Computed values

| Crystal | System | Theory | Remark | log10 of the rate constant in s⁻¹ from the adsorbed state at 800 °C | log10 of the rate constant in s⁻¹ from the adsorbed state at 1000 °C |
|---|---|---|---|---|---|
| H-covered Si(001)-2×1 with rebonded SB steps | reaction Si2H6(g) + H* → SiH3* + SiH4(g) (exchange with a surface group; the molecule's Si atom gives one of its own H atoms to the leaving group, and takes the surface's) at a surface Si atom that is rebonded to a step, periodic surface cell, 4.73 nm² | transition-state theory on rev-vdW-DF2//r2SCAN+rVV10 | not checked against measurements | 4.8 | 6.0 |